First-principles data

rhombohedral Sb₂ScAlO₆ (space group R3m, no. 160) was studied in DFT (PBEsol), where its elastic stiffness c44 equals 23.59 GPa, its highest Γ-point phonon frequency of the simulation cell equals 744.8 cm⁻¹, its SbAlO₃–SbScO₃ mixing energy (R3m endmembers as reference) equals 11.59 meV/atom, its isotropic Poisson ratio (VRH) equals 0.316, its polycrystalline longitudinal sound velocity equals 5.374 km/s and its polycrystalline shear wave velocity equals 2.785 km/s.